First-principles data

Within HSE06, the (001) surface of KCuAlF6 (Pnma) (ending in K over 3 F, from the bulk band edges) is found to have an ionization potential (IP) of 7.95 eV.

Ru substituting for Mo (RuMo) in molybdenite (molybdenum disulfide) (#194) was studied in r²SCAN+rVV10 with HSE06 band edges, where its ε(+2/+1) − Ev equals 0.01 eV, its Ec − ε(+2/+1) equals 1.46 eV, its ε(+1/0) − Ev equals 0.54 eV, its Ec − ε(+1/0) equals 0.93 eV, its ε(0/−1) − Ev equals 1.26 eV and its Ec − ε(0/−1) equals 0.21 eV.